First-principles data

Calculations on the P self-interstitial in zinc-blende indium(III) phosphide in F-43m (charge 0, Cs symmetry, local vibrational mode: the highest of 3 found about its light atoms, mainly a stretch of P-P) with PBEsol at r2SCAN's lattice yield a harmonic frequency calculated in the 64-atom host supercell with one k-point of 478 1/cm.

With rev-vdW-DF2, we obtain for the band of the wag of H bonded to two B (mixed with the bend of BH bonded to B and Si; wag of BH2 bonded to B; the higher in wavenumber of 2 such; one mode per cell) at the reacting site after the step Si-H* + B2H6 → Si-B2H5* + H2 on Si(100)-(2×1)-H phase with all dimers doubly occupied as H–Si–Si–H (1.2 nm² cell) (remark: the product may have lower forms) a harmonic frequency of 934 1/cm.